Compound, Case, Functional, Remark, C_Q (e²qQ/h) of ⁷¹Ga [MHz], Quadrupolar asymmetry
amorphous oxide of Ga and Zn in the atomic ratio 1:1, "Ga atom (bonded to 4 O; 3.72 Å from the defect) at an O vacancy (charge +2; the missing O was bonded to 2 Ga and 2 Zn; nearest metals Ga at 1.8 Å, Ga at 2.4 Å, Zn at 2.5 Å, Zn at 2.8 Å and Zn at 2.8 Å)", r2SCAN meta-GGA, such values missed their lab check; a learned potential made the glass; includes a lasting rearrangement of the glass, -17.5, 0.48